DFT results

Compound & Symmetry & Case & Functional & Acceptor ionization energy (0/−) [eV] & Acceptor level (0/−) below E_c [eV] \\
\hline
SSeW & P-6m2, no. 187 & S-site vacancy & DFT-HSE06 & 0.98 & 0.20 \\